Calculated properties

SnBiSbTe4 [R3m], sheet, 2 layers by SCAN -> E_vac − E_CBM 4.42 eV
GaTeCl [Pnnm], two-dimensional crystal, 3-layer slab by PBE+D4 -> E_vac − E_CBM 4.34 eV
Sr3CrN3 [P63/m], (0001) facet, 10.5 Å thick film by DFT (r2SCAN) (remark: doubtful) -> E_vac − E_CBM 2.16 eV
MgZn4S4Se [R3m], (11-20) facet, 3.9 Å thick film by DFT (r2SCAN) -> E_vac − E_CBM 3.03 eV
AlBN2 [Cm], (010) surface, 4.0 Å film by DFT (r2SCAN) -> E_vac − E_CBM 3.45 eV
MgCdSSe [P3m1], (11-20) facet, 10.4 Å thick film by DFT (PBEsol) -> E_vac − E_CBM 3.97 eV
orthorhombic BaF2, (001) facet, 16.0 Å thick film by revPBE -> E_vac − E_CBM 0.93 eV
ordered Hg0.5Zn0.5F2 [Cmmm], (100) facet, 3.5 Å thick film by PBEsol+D3(BJ) -> E_vac − E_CBM 5.71 eV
Cd2MnS3 [Imm2], (010) facet, 12.1 Å thick film by DFT (PBEsol) -> E_vac − E_CBM 4.45 eV
Ga2AlAsSb2 [Imm2], (010) facet, 8.6 Å thick film by DFT (PBE) -> E_vac − E_CBM 3.92 eV
Al2NP [P3m1], (11-20) facet, 6.9 Å thick film by vdW-DF-C09 -> E_vac − E_CBM 3.58 eV
ordered ZnS0.5Te0.5 [R3m], (11-20) facet, 8.1 Å thick film by revPBE -> E_vac − E_CBM 3.38 eV
3C-SiC [F-43m], (110) surface, 9.3 Å film, hydrogen-capped by vdW-DF -> E_vac − E_CBM 3.06 eV
HfC [P63mc], (11-20) surface, 5.7 Å film by DFT (PBEsol) -> E_vac − E_CBM 3.41 eV
In3Al2GaP3As3 [Cm], (010) surface, 6.1 Å film by PBE0@PBE -> E_vac − E_CBM 4.23 eV
BaCd2Sb2 [P-3m1], (10-11) facet, 3.7 Å thick film by DFT (PBEsol) -> E_vac − E_CBM 3.32 eV
ordered Cd0.8Zn0.2Te [Imm2], (100) facet, 6.9 Å thick film by DFT (PBE) -> E_vac − E_CBM 3.77 eV
CdBiS2Br [C2/m], (010) facet, 6.0 Å thick film by DFT (r2SCAN) -> E_vac − E_CBM 4.55 eV
Ge3C [P3m1], (11-20) facet, 7.2 Å thick film by DFT (PBEsol) -> E_vac − E_CBM 4.32 eV
InAl2PAs2 [Cm], (010) surface, 4.1 Å film by PBE+D4 -> E_vac − E_CBM 3.57 eV
C, substitutional Li in a sheet, 1.39% Li-doped by DFT (r2SCAN) (remark: doubtful) -> E_vac − E_CBM 3.63 eV
SnSi2 [I41/amd], (100) surface, 6.1 Å film, hydrogen-capped by HSEsol -> E_vac − E_CBM 3.39 eV
Mg2ZnCl6, two-dimensional crystal by hybrid DFT (HSE06) -> E_vac − E_CBM 2.47 eV
GaP, (110) facet, 11.5 Å thick film by DFT (PBEsol) -> E_vac − E_CBM 4.28 eV; vs lab value: electron affinity = 3.45 eV (single crystal, (110) face, cleaved surface, approximate preliminary value, photoemission)